Calculated properties

zinc-blende GaAs (F-43m), interstitial Mg, charge +2 / PBEsol / distance from Mg to As (the 4 nearest As) 2.55 Å / stretching force constant between Mg and As (the 4 nearest As) 4.2 eV/Å² / distance from Mg to Ga (the 6 nearest Ga) 2.94 Å / stretching force constant between Mg and Ga (the 6 nearest Ga) 1.7 eV/Å²